Simulation summary

1. HfTi2B6 (R-3m): MS2 (remark: doubtful: it includes the strain energy of another functional's geometry) ΔE<sub>mix</sub> vs. P6/mmm TiB<sub>2</sub> and P6/mmm HfB<sub>2</sub> 21.82 meV/atom
2. HfTi<sub>3</sub>B<sub>8</sub> (P6/mmm, No. 191): MS2 (remark: doubtful: it includes the strain energy of another functional's geometry) ΔE<sub>mix</sub> vs. P6/mmm TiB<sub>2</sub> and P6/mmm HfB<sub>2</sub> 16.89 meV/atom